Computed values

compound, symmetry, method, result
Sc6TeO12, "R-3, #148", hybrid DFT (HSE06), ion-clamped dielectric constant 4.02; index of refraction (n) 2.01; optical anisotropy Δn 0.035; electronic zero-frequency reflectivity R(0) 0.112; optical polarizability 25.9 Å³ per formula unit
BaAg2ZrS4, "I222, #23", hybrid DFT (HSE06), ion-clamped dielectric constant 6.03; index of refraction (n) 2.46; optical anisotropy Δn 0.076; electronic zero-frequency reflectivity R(0) 0.177; optical polarizability 29.6 Å³ per formula unit
HfTe2S6, "C2/m, #12", hybrid DFT (HSE06), ion-clamped dielectric constant 11.1; index of refraction (n) 3.33; optical anisotropy Δn 1.543; electronic zero-frequency reflectivity R(0) 0.289; optical polarizability 40.3 Å³ per formula unit
Tl2CO3, "C2/m, #12", r2SCAN and r2SCAN+rVV10, ion-clamped dielectric constant 4.50; ε_0 − ε_∞ 11.5; index of refraction (n) 2.12; optical anisotropy Δn 0.240; electronic zero-frequency reflectivity R(0) 0.129; optical polarizability 13.2 Å³ per formula unit